## orthorhombic Rh₂Sn₃Pb (Fmm2)
hybrid DFT (HSE06) results
density of states within about 0.4 eV of the Fermi energy: 0.349 states/eV per atom
excess enthalpy over a mechanical mixture of I4/mcm RhSn₂ and I4/mcm RhPb₂: 16.53 meV per atom

## hexagonal Mg₂Ga (P6₃/mmc)
DFT (PBEsol) results
density of states within about 0.2 eV of the Fermi energy: 0.362 states/eV per atom

## KAgC2 (P4/mmm), (110) surface, 6.0 Å film
r2SCAN+rVV10 results
E_surf: 0.2 J m-2

## rhombohedral PdNi₃ (R-3m), (11-20)-oriented surface, 6.4-Å-thick slab
vdW-DF2 results
density of states within about 0.2 eV of the Fermi energy: 1.654 states/eV per atom
spin polarisation near the Fermi level: -71.82 %
maximum spin magnetic moment on a single atom: 0.754 μ_B

## monoclinic ordered TlBr₀.₈I₀.₂ (C2/m)
PET-OMat-S (machine-learned potential) results
ΔEf: -1.0 eV/atom

## triclinic Ag₄Zn₂Sn₂S₂Te₅I (P1), dopants far apart
DFT (r2SCAN) results
remark: doubtful
defect–defect interaction energy (negative if attractive): -0.130 eV

## Ba3RhC3N3 (P63/m)
PET-OMat-S (machine-learned potential) results
ΔEf: -0.7 eV/atom

## orthorhombic Mg₂La₃Cd (Amm2)
PET-OMat-S (machine-learned potential) results
ΔEf: -0.1 eV/atom

## SrAl5Ga (P4mm)
DFT (r2SCAN) results
theoretical density: 3.224 g/cm3
mean NN distance: 2.669 Å
lattice constant a: 4.314 Å
unit-cell parameter c: 8.089 Å
average distance d_avg from Ga to the 3 nearest atoms: 2.590 Å
average distance d_avg from Al to the 3 nearest atoms: 2.601 Å

## hexagonal neptunium triiodide (P6₃/m), (0001)-oriented surface, 6.8-Å-thick slab
optPBE-vdW results
remark: not the ground state
maximum spin magnetic moment on a single atom: 4.058 μ_B

## B2 cobalt aluminide, point defect Ni_Al, 1/16 substitution
DFT (PBEsol) results
density of states within about 0.4 eV of the Fermi energy: 0.539 states/eV per atom

## TaNb2Mo2Si10 (Fmmm)
MACE-MPA-0 (machine-learned potential) results
lowest zone-center optical phonon frequency (negative if imaginary): 96.29 cm⁻¹

## Ti₆RuFe, (100) film, ~11 Å slab cut parallel to {110} of the tetragonal parent structure, with Ni occupying the outermost Fe sites
DFT (r2SCAN) results
density of states within about 0.2 eV of the Fermi energy: 1.070 states/eV per atom

## tetragonal MgNi₄As₂ (P4₂/mnm), (001)-oriented surface, 9.1-Å-thick slab
DFT (PBEsol) results
E_surf: 1.6 J m-2

## monoclinic Pb₂CdSeTe₂ (C2/m)
DFT (r2SCAN) results
lattice constant a: 14.74 Å
b: 4.430 Å
unit-cell parameter c: 12.64 Å

## monoclinic SrMg₂Zn₉ (C2/m), neutral point defect V_Zn (site 1 of 3), 36-site supercell, all Δμ = 0 relative to the elemental phases
DFT (r2SCAN) results
formation energy: 0.6 eV

## rhombohedral cobalt monosilicide (R-3m)
DFT (LDA) results
net spin moment: 0.2 μ_B/atom

## BaSn2O3 (C2/c), (110) surface, 5.0 Å film
DFT (r2SCAN) results
E_surf: 0.2 J m-2

## cubic Ni₃In (Pm-3m), point defect Cu_In, 1/8 substitution
DFT (PBEsol) results
lattice constant a: 3.661 Å
doped-site bond distance d_avg, averaged over the 12 nearest neighbours: 2.513 Å
relative change in volume per atom: -1.797 %

## YNi3AlB (P6/mmm), neutral Y vacancy (next to 6 Al, 12 Ni and 2 Y), 36-atom cell
DFT (r2SCAN) results
average outward breathing displacement of the defect's nearest neighbours: -0.034 Å
maximum displacement of a host atom from its unrelaxed position: 0.321 Å

## tetragonal ordered ScAs₀.₅Sb₀.₅ (P4/mmm)
DFT (r2SCAN) results
lattice constant a: 4.025 Å
unit-cell parameter c: 5.696 Å

## Sc2ZrGa9 (P4/mmm), neutral O interstitial, 24-atom cell
DFT (r2SCAN) results
maximum displacement of a host atom from its unrelaxed position: 0.352 Å

## W2Si3C5 (Imm2)
DFT (r2SCAN) results
computed E_gap: 0.0 eV

## zincblende cadmium selenide, (110)-oriented surface, 8.6-Å-thick slab
DFT (LDA) results
electron affinity χ: 4.4 eV
experiment: CdSe (wurtzite, P63mc): electron affinity 4.95 eV (300 K)

## trigonal Ta₂NiS₄ (P-3m1)
rVV10 results
density of states within about 0.2 eV of the Fermi energy: 0.537 states/eV per atom
spin polarisation near the Fermi level: 26.28 %
maximum spin magnetic moment on a single atom: 0.448 μ_B
magnetocrystalline anisotropy energy E_MCA (positive favors an easy axis): -0.030 meV per atom
E_MCA/V (easy axis positive): -0.280 MJ/m³
atomic orbital magnetic moment (most magnetic element): 0.043 μ_B

## cubic LiZrNiIn (F-43m), neutral point defect V_Zr, 32-site supercell, all Δμ = 0 relative to the elemental phases
SOGGA results
formation energy: 2.2 eV

## Cd4SSe2Te (Amm2), neutral Se vacancy, 32-atom cell
hybrid DFT (HSE06) results
average outward breathing displacement of the defect's nearest neighbours: -0.209 Å
maximum displacement of a host atom from its unrelaxed position: 0.812 Å

## trigonal Pt₂AgS₃ (P-3m1), neutral point defect S_Pt (6-fold site), supercell of 36 atoms
rev-vdW-DF2 results
computed highest occupied to lowest unoccupied eigenvalue gap: 0.000 eV

## monoclinic TaW₃S₇Se (Pm), neutral point defect V_S (site 6 of 7), supercell of 24 atoms
GFN1-xTB (tight binding) results
density of states within about 0.4 eV of the Fermi energy: 0.259 states/eV per atom

## rhombohedral Au₄Zn (R-3m), (10-11)-oriented surface, 10.0-Å-thick slab
hybrid DFT (HSE06) results
work function Φ: 4.7 eV

## monoclinic SbSeCl (C2/m), sheet, 1 ML
r2SCAN+D3(BJ)-ATM results
energy of cleavage: 0.2 J m-2

## orthorhombic ordered Sc₀.₈₇₅In₀.₁₂₅N (Pmmm), neutral point defect In_Sc (site 1 of 4), 32-site supercell, all Δμ = 0 relative to the elemental phases
DFT (r2SCAN) results
formation energy: 4.8 eV